Calculated properties

crystal & symmetry & method & bulk modulus (Reuss bound) at room temperature calculated with r²SCAN [GPa] & observed \\
\hline
SnPbZn$_{12}$Nd$_4$Ge$_4$ & No. 25 & r2SCAN, Reuss's bound at 300 K & 70.6 & - \\
Ag4Zn & I4/m & r2SCAN, Reuss's bound at 300 K & 93.9 & - \\
AlB2-type YB$_2$ & - & r2SCAN, Reuss's bound at 300 K & 161.2 & - \\
CrZrV2O6 & R3 & r2SCAN, Reuss's bound at 300 K & 198.4 & - \\
SnScSbO$_6$ & No. 65 & r2SCAN, Reuss's bound at 300 K & 183.2 & - \\
Zr$_2$Tm & No. 191 & r2SCAN, Reuss's bound at 300 K & 74.5 & - \\
ZnCoTiSc & No. 216 & r2SCAN, Reuss's bound at 300 K & 104.6 & - \\
Be$_2$La$_2$SiO$_7$ & No. 113 & r2SCAN, Reuss's bound at 300 K & 151.9 & - \\
Ag$_4$Sc & No. 87 & r2SCAN, Reuss's bound at 300 K & 95.0 & - \\
B1 NaF & - & r2SCAN, Reuss's bound at 300 K & 47.5 & bulk modulus = 46.7 GPa (villiaumite, isothermal, static compression) \\
zinc-blende AlN & - & r2SCAN, Reuss's bound at 300 K & 204.5 & AlN (P63mc): bulk modulus = 201 GPa \\
CoMnB$_2$ & No. 31 & r2SCAN, Reuss's bound at 300 K & 234.1 & - \\
CaB$_2$C$_{16}$ & No. 65 & r2SCAN, Reuss's bound at 300 K & 47.5 & - \\
MgGe$_2$Br$_6$ & No. 205 & r2SCAN, Reuss's bound at 300 K & 10.0 & - \\
Li4ZnGa2 & R3m & r2SCAN, Reuss's bound at 300 K & 38.4 & - \\
Y4MnGa12 & Im-3m & r2SCAN, Reuss's bound at 300 K & 74.7 & - \\